DFT results

We ran PBEsol + Boltzmann transport with a constant mean free path on Lu7 Pd2 Te2 [Imm2] (at the r2SCAN equilibrium geometry, lattice constants ordered a < c < b) (remark: not checked against measurements) and found that its transverse orbital magnetoresistance Δρ/ρ (averaged over three axes, with field times mean free path at 100 T nm) is 2.4 %, its transverse orbital magnetoresistance Δρ/ρ (averaged over three axes, with field times mean free path at 1000 T nm) is 91 %, its longitudinal orbital magnetoresistance Δρ/ρ (averaged over three axes, with field times mean free path at 100 T nm) is 1.3 % and its longitudinal orbital magnetoresistance Δρ/ρ (averaged over three axes, with field times mean free path at 1000 T nm) is 34 %.
When tantalum trisulfide (TaS3) [C2/m] (r2SCAN-optimized geometry with lattice parameters b < c < a) is calculated with r2SCAN + spin-orbit coupling + Boltzmann transport with a constant mean free path (remark: not checked against measurements; without dispersion, so weakly bound layers or chains may lie too far apart), the transverse orbital magnetoresistance Δρ/ρ (averaged over three axes, with field times mean free path at 100 T nm) is 1.9 %, the transverse orbital magnetoresistance Δρ/ρ (averaged over three axes, with field times mean free path at 1000 T nm) is 110 %, the longitudinal orbital magnetoresistance Δρ/ρ (averaged over three axes, with field times mean free path at 100 T nm) is 1.8 % and the longitudinal orbital magnetoresistance Δρ/ρ (averaged over three axes, with field times mean free path at 1000 T nm) is 61 %.